DFT results

amorphous SiO2 with 4.1 OH/nm², reaction [C4H9O3P]H* + Mo(NtBu)2(NMe2)2 → [C4H9O3P]Mo(NtBu)2(NMe2)* + HNMe2 (Mo(NtBu)2(NMe2)2 = bis(tert-butylimido)bis(dimethylamido)molybdenum) at a full inhibitor layer of butylphosphonic acid (bound by BuPO3H2 + OH* → PC4H10O3* + H2O; 3.4 per nm²), less one molecule per cell,, 1.45 nm² cell, gas at 10 Pa; transition-state theory on HSE06-D3(BJ)//r2SCAN+rVV10 (remark: not checked against measurements; a chelated product may be lower; a lower path may exist; from a constrained structure, not a true saddle; one patch of a glass that a learned potential made; the slab has a lower form; the top may be a constrained point on the way into the layer; with estimated vibrations); log₁₀ of the net reaction rate per surface site (s⁻¹) at 150 °C, side reactions ignored: -1.4; log₁₀ of the net reaction rate per surface site (s⁻¹) at 250 °C, side reactions ignored: -2.7; log₁₀ of the net reaction rate per surface site (s⁻¹) at 350 °C, side reactions ignored: -3.5
amorphous InGaZnO4 with 6.9 OH groups/nm², surface Zn atom (bonded to 3 O, and to O of the adsorbate; 1.0 Å below the adsorbate-free surface's top heavy atom) beside reacted CO2 (turned into CHO3 (with OH from the slab, on In and Zn)), coverage 0.86 per nm²; r2SCAN+rVV10 (remark: one small patch, and a learned potential made the glass; the surface is metastable, as it has a lower form; other products may be lower); shortest Zn–O bond length: 1.85 Å; max. Zn-O bond distance: 1.99 Å; Zn–O bond length to the adsorbate: 2.17 Å
N2H4* dissociation to NH2NH* + H* on NH/Ru(0001) with 9.8 NH species/nm², 1.02 nm² cell; rev-vdW-DF2 (remark: not checked against measurements; the layer rearranges into a higher form than its reference, and a lower one may exist); energy of reaction with all species adsorbed separately: 0.44 eV
silicon-I, H_i–Sb_Si pair, charge 0, atom: Si with 1 H at 1.56 Å, 3 Si at 2.33 Å and 1 Sb at 2.88 Å, 1.6 Å from the defect; PBEsol ΔSCF on r2SCAN geometries (remark: such values missed their lab check; one k-point can split like atoms by about 0.3 eV; the frozen core may make Si's shifts 10 to 20% too large; it gave Si-H's shift the wrong sign); change in silicon 2p binding energy from its perfect-crystal value: -0.14 eV
gas-phase reaction GeClI3⁻ → GeI3⁻ + Cl; ωB97M-V//ωB97X-D3(BJ) (remark: not checked against measurements); D(0 K): 2.26 eV
gas-phase reaction Si(OSiMe3)4 → Si(OSiMe3)3 + OSiMe3; ωB97M(2)//PBE0-D3(BJ) (remark: not checked against measurements); BDE at 298 K: 609.2 kJ/mol
Al8Mo3 (C2/m), C_i, cell with β = 101°; r2SCAN + defect scattering theory (remark: not checked against measurements; only the initial slope, as a whole at.% may add far less; may not be converged with the cell's size); orientationally averaged specific residual resistivity (dilute limit): 6590 μΩ cm per at.%; a-axis residual resistivity per atomic percent in the dilute limit: 4560 μΩ cm per at.%; residual resistivity increase per at.% of defects along [010], dilute limit: 10100 μΩ cm per at.%; residual resistivity increase per at.% of defects along [001], dilute limit: 5400 μΩ cm per at.%
β-Si3N4 (P63/m), interstitial N, in its lowest form at each charge; DD-r2SCAN (remark: not checked against measurements); minimum principal component of the elastic dipole tensor, charge state +1, Fermi level at the valence band maximum (positive for expansion): 9.6 eV; second-largest principal value of the elastic dipole tensor P_ij at q = +1 with the Fermi level at the valence band edge (positive sign for expansion): 18.5 eV; elastic dipole tensor, max. principal value (q = +1, E_F at VBM, > 0 for expansion): 29.3 eV
AlMe3 adsorbed on fluorinated bixbyite Y2O3(111), with 9.3 F per nm², coverage 0.52 per nm², intact; rev-vdW-DF2//r2SCAN+rVV10 (remark: not checked against measurements; one of several forms of this termination); binding energy relative to ½ Al2Me6(g) (negative = more stable than the free dimer): -1.36 eV
molybdenum disilicide (I4/mmm), unsupported (110) film with a thickness of 1.81 nm, made, 8 atomic layers, with 5.6 O atoms/nm² adsorbed in an ordered layer on the top face, 300 K, current along [1-1-1]; r2SCAN (remark: not checked against measurements); Sharvin conductance per unit width: 4.91 G₀/nm; ballistic conductance per unit area: 0.210 ×10¹⁵ S/m²; ballistic conductance per area normalized to the bulk value: 1.55; conductivity ratio σ/σ_bulk assuming equal, constant relaxation times: 0.875; ballistic conductance relative to the clean film along the same crystal direction: 0.767
near-interface N dangling bond back-bonded to three Ga for SiO2 on polar Al0.25Ga0.75N faces, 0.9 Å into the Al0.25Ga0.75N from interface 2, the N face, (000-1), of Al0.25Ga0.75N against SiO2, total charge 0, reaction: N• + H2 → N-H + H; r2SCAN+rVV10 (remark: one path at one site in one model; a route with other bond changes is lower; a higher saddle may be missing; not checked against measurements); forward activation energy: 1.12 eV; E_TS − E_FS: 1.46 eV
Si–H bond cleavage in Si(OH)F2-H by HF in aqueous solution, 3 further explicit waters, etchant at 1 mol/L, associative path; DLPNO-CCSD(T)/CBS//B3LYP-D4 plus ωB97M-V/SMD solvation (remark: this method missed its lab check); Gibbs free energy of the reactant complex relative to the separated reactants at 25 °C: 22.8 kJ/mol; activation free energy ΔG‡ from the isolated reactants to TS1 at 25 °C (H transfer with formation of the Si-F bond): 36.8 kJ/mol; Gibbs free energy change for forming the intermediate adduct from the separated reactants at 25 °C: 20.8 kJ/mol; free energy of the second transition state (Si–H bond breaking with 2 hydrogen transfers) with respect to the isolated reactants at 25 °C: 69.3 kJ/mol; Gibbs energy ΔG of the post-reactive complex relative to the reactants at infinite separation (25 °C): -60.2 kJ/mol
Al(CH3)3I* → Al(CH3)2I* + CH3* on Al-terminated θ-CuAl2(001); optB88-vdW//rev-vdW-DF2 (remark: this method puts whole depositions too far uphill); energy of reaction with all species adsorbed separately: -0.50 eV
CaCu2Sn2 (C2/m), r2SCAN structure, axes b < c < a; HSE06; ρ_0λ from the directionally averaged conductivity in the constant-mean-free-path approximation: 15.2 ×10⁻¹⁶ Ω m²
ordered Hf0.5Zr0.5O2 (Pc), N_i, an ordered alloy, in its lowest form at each charge; HSE06 (remark: the same atoms are lower as another defect; not checked against measurements); ΔV_rel (q = -3, E_F = E_V): 12.3 Å^3; relaxation volume in charge state -3 with the Fermi level at the conduction band minimum: 7.1 Å^3; strain derivative of the defect formation energy, dE_f/dε, for biaxial tension in the (001) plane, q = -3, E_F at the VBM: -105 meV/%; slope of defect formation energy vs. tensile strain, uniaxial stress along [100], charge -3, Fermi level at the valence band edge: 14 meV/%
isolated neutral Mg–Hg diatomic system, lowest electronic state found, relative to the separate atoms; scalar-relativistic MP2 (remark: not checked against measurements); interaction energy at a separation of 1.2 Å: 55.07 eV; interaction energy at a separation of 1.3 Å: 37.00 eV; interaction energy at a separation of 1.4 Å: 25.35 eV; interaction energy at a separation of 1.5 Å: 17.57 eV; interaction energy at a separation of 1.6 Å: 12.29 eV; interaction energy at a separation of 1.8 Å: 6.120 eV
reaction Al(EtCp)* → Al* + (EtCp)* on Al/Co-terminated CoAl(110); optB88-vdW//rev-vdW-DF2 (remark: this method puts whole depositions too far uphill); energy of reaction with all species adsorbed separately: 0.52 eV
monoclinic hafnia (P21/c), Si_Hf, charge -1, spin 1/2, about C1 symmetry, nucleus: O with 1 Si at 1.70 Å and 2 Hf at 2.13 Å, 1.7 Å from the atom with the most spin; r2SCAN on HSE06 geometries; ¹⁷O quadrupole coupling constant: 2.40 MHz; ∫(ρ↑ − ρ↓) dV over the atom's Voronoi cell: 0.044 electrons
Ta (Im-3m), in biaxial tension in (110), equal strains in the plane, free along its normal; r2SCAN (remark: past the first instability in r2SCAN); in-plane normal stress σ_[001] at σ_max (+ for tension): 8.47 GPa; normal stress σ acting in the plane at 90° to [001], at the highest point of the stress-strain curve (σ > 0 in tension): 23.3 GPa; shortest Ta–Ta bond length at peak stress among bonds present in the unstrained crystal: 2.74 Å; maximum Ta-Ta distance at maximum stress among pairs that are neighbors at zero strain: 3.70 Å
a free-standing (10-10) film of 6 cation layers cut from wurtzite (P63mc) ZnO, 2×1 cell, with 2 H2O taken up on each face per 34 Å² cell; r2SCAN+rVV10 (remark: not checked against measurements; sensitive to the arrangement of H; the k-mesh can miss a band edge); E_ea relative to the bulk conduction-band edge (mean of both sides): 4.58 eV
the gas-phase dissociative electron attachment e⁻ + ZnMe(SiH3) → ZnMe + SiH3⁻; r2SCAN-D4//ωB97X-D3(BJ) (remark: not checked against measurements); thermodynamic energy threshold E_thr at 0 K: 1.55 eV
hydroxylated α-Al2O3(0001), with 15.3 bridging OH per nm², band of the bend of OH bonded to two Al (the highest in wavenumber of 4 such; one mode per cell) at the reacting site before the step O-H* + SiMe3Cl → O-SiMe3* + HCl, 1.4 nm² cell; HSE06-D3(BJ) (remark: not checked against measurements); infrared intensity per cell for polarization perpendicular to the surface: 12 km/mol
amorphous In-Ga oxide (In:Ga = 1:2), O atom (bonded to 3 Ga; 3.08 Å from the defect) at an O vacancy (charge +2; the missing O was bonded to 1 In and 2 Ga; nearest metals Ga at 1.7 Å, Ga at 1.9 Å, In at 2.2 Å, In at 3.2 Å and Ga at 3.5 Å); r2SCAN (remark: such values missed their lab check; a learned potential made the glass); electric quadrupole coupling constant C_Q of the O-17 nucleus: 6.18 MHz; EFG asymmetry parameter η: 0.33
silicon nitride wet-etch step in which aqueous F⁻ with NH4⁺ breaks the Si-N bond of the model cluster Si(NH2)2(OH)-NHSiH3, 3 further explicit waters, etchant at 1 mol/L, its parts already together, associative path; ωB97M-V/C-PCM//B3LYP-D4 (remark: this method missed its lab check; in ωB97M-V/SMD it lies below a neighboring minimum, so is no barrier from that side); relative Gibbs energy of TS2 (hydrogen transfer, 25 °C, separated reactants as zero): 28.9 kJ/mol; ΔG‡ for H transfer via TS3 measured from the separated reactants at 25 °C: 4.2 kJ/mol